According to Boltzmann equation in the hybrid HSE06, Mg6SeS5 in C2/m has a ratio of κ_L along the most conductive direction to that along the least conductive at 300 K (Boltzmann transport, HSE06) of 1.16, a lowest directional lattice thermal conductivity at 300 K from the Boltzmann transport equation with HSE06 of 5.46 W/m-K, a mode-averaged relative phonon linewidth ⟨Γ/ω⟩ (HSE06 + BTE, 300 K) of 1.97 % and a directionally averaged HSE06 κ_L at 300 K of 5.8 W/m-K.

At the Boltzmann equation in the hybrid HSE06 level, GaSiO3 in P-31m, #162 shows a ratio of κ_L along the most conductive direction to that along the least conductive at 300 K (Boltzmann transport, HSE06) of 1.65, a lowest directional lattice thermal conductivity at 300 K from the Boltzmann transport equation with HSE06 of 30.78 W/m-K, a mode-averaged relative phonon linewidth ⟨Γ/ω⟩ (HSE06 + BTE, 300 K) of 0.71 % and a directionally averaged HSE06 κ_L at 300 K of 44.1 W/m-K.

At the Boltzmann equation in the hybrid HSE06 level, Ga2V3O8 in C2/c, #15 (remark: without scattering by spins) shows a ratio of κ_L along the most conductive direction to that along the least conductive at 300 K (Boltzmann transport, HSE06) of 1.60, a lowest directional lattice thermal conductivity at 300 K from the Boltzmann transport equation with HSE06 of 14.57 W/m-K and a directionally averaged HSE06 κ_L at 300 K of 19.8 W/m-K.

At the Boltzmann equation in the hybrid HSE06 level, CaFeSn(PO4)3 in R3c, #161 (remark: without scattering by spins) shows a ratio of κ_L along the most conductive direction to that along the least conductive at 300 K (Boltzmann transport, HSE06) of 1.18, a κ_L along the lowest-κ_L direction (HSE06, 300 K) of 2.20 W/m-K and a HSE06-BTE ⟨κ_l⟩ at 300 K of 2.43 W/m-K.

According to Boltzmann equation in the hybrid HSE06, Eu2BN2Br in R-3m, #166 (remark: without scattering by spins) has a ratio of κ_L along the most conductive direction to that along the least conductive at 300 K (Boltzmann transport, HSE06) of 2.02, a lowest directional lattice thermal conductivity at 300 K from the Boltzmann transport equation with HSE06 of 2.81 W/m-K and a directionally averaged HSE06 κ_L at 300 K of 4.7 W/m-K.

At the Boltzmann equation in the hybrid HSE06 level, Cu5ZnO8 in I-4m2 (remark: without scattering by spins) shows a ratio of κ_L along the most conductive direction to that along the least conductive at 300 K (Boltzmann transport, HSE06) of 1.31, a lowest directional lattice thermal conductivity at 300 K from the Boltzmann transport equation with HSE06 of 9.01 W/m-K and a directionally averaged HSE06 κ_L at 300 K of 10.87 W/m-K.

At the Boltzmann equation in the hybrid HSE06 level, BaCo2(AsO4)2 in R-3, #148 (remark: without scattering by spins) shows a ratio of κ_L along the most conductive direction to that along the least conductive at 300 K (Boltzmann transport, HSE06) of 2.19, a lowest directional lattice thermal conductivity at 300 K from the Boltzmann transport equation with HSE06 of 1.04 W/m-K and a directionally averaged HSE06 κ_L at 300 K of 1.9 W/m-K.

According to Boltzmann equation in the hybrid HSE06, SrRu2O6 in P-31m, #162 (remark: without scattering by spins) has a ratio of κ_L along the most conductive direction to that along the least conductive at 300 K (Boltzmann transport, HSE06) of 2.39, a lowest directional lattice thermal conductivity at 300 K from the Boltzmann transport equation with HSE06 of 4.10 W/m-K and a HSE06-BTE ⟨κ_l⟩ at 300 K of 7.91 W/m-K.

According to Boltzmann equation in the hybrid HSE06, CoAl5(BO3)6 in P21/c, #14 has a ratio of κ_L along the most conductive direction to that along the least conductive at 300 K (Boltzmann transport, HSE06) of 1.36, a lowest directional lattice thermal conductivity at 300 K from the Boltzmann transport equation with HSE06 of 25.47 W/m-K and a mode-averaged relative phonon linewidth ⟨Γ/ω⟩ (HSE06 + BTE, 300 K) of 0.55 %.

According to Boltzmann equation in the hybrid HSE06, MgRu2O6 in P42/mnm (remark: without scattering by spins) has a ratio of κ_L along the most conductive direction to that along the least conductive at 300 K (Boltzmann transport, HSE06) of 1.23, a lowest directional lattice thermal conductivity at 300 K from the Boltzmann transport equation with HSE06 of 18.19 W/m-K and a directionally averaged HSE06 κ_L at 300 K of 19.59 W/m-K.

At the Boltzmann equation in the hybrid HSE06 level, MgCrV(PO4)2F2 in P-1, #2 (remark: without scattering by spins) shows a ratio of κ_L along the most conductive direction to that along the least conductive at 300 K (Boltzmann transport, HSE06) of 1.91, a lowest directional lattice thermal conductivity at 300 K from the Boltzmann transport equation with HSE06 of 6.19 W/m-K and a HSE06-BTE ⟨κ_l⟩ at 300 K of 8.70 W/m-K.

At the Boltzmann equation in the hybrid HSE06 level, güggenite (Cu2MgO3) (remark: without scattering by spins) shows a ratio of κ_L along the most conductive direction to that along the least conductive at 300 K (Boltzmann transport, HSE06) of 1.75, a lowest directional lattice thermal conductivity at 300 K from the Boltzmann transport equation with HSE06 of 12.60 W/m-K and a directionally averaged HSE06 κ_L at 300 K of 17.06 W/m-K.

At the Boltzmann equation in the hybrid HSE06 level, Tl2VO3 in Pnma, #62 (remark: without scattering by spins) shows a ratio of κ_L along the most conductive direction to that along the least conductive at 300 K (Boltzmann transport, HSE06) of 2.96, a lowest directional lattice thermal conductivity at 300 K from the Boltzmann transport equation with HSE06 of 0.38 W/m-K and a directionally averaged HSE06 κ_L at 300 K of 0.63 W/m-K.

At the Boltzmann equation in the hybrid HSE06 level, Gd2HfO5 in Cmcm (remark: without scattering by spins) shows a ratio of κ_L along the most conductive direction to that along the least conductive at 300 K (Boltzmann transport, HSE06) of 1.65, a κ_L along the lowest-κ_L direction (HSE06, 300 K) of 7.10 W/m-K and a HSE06-BTE ⟨κ_l⟩ at 300 K of 9.72 W/m-K.

According to Boltzmann equation in the hybrid HSE06+D3, BeB2CN4 in Pmmn, #59 (remark: relaxed again to a b axis 18% shorter than its try's) has a ratio of κ_L along the most conductive direction to that along the least conductive at 300 K (Boltzmann transport, HSE06) of 27.93, a coherence fraction κ_C/κ_L at 300 K (HSE06, BTE) of 0.90 %, a mode-averaged relative phonon linewidth ⟨Γ/ω⟩ (HSE06 + BTE, 300 K) of 0.65 %, a lowest directional lattice thermal conductivity at 300 K from the Boltzmann transport equation with HSE06 of 3.89 W/m-K and a directionally averaged HSE06 κ_L at 300 K of 72.7 W/m-K.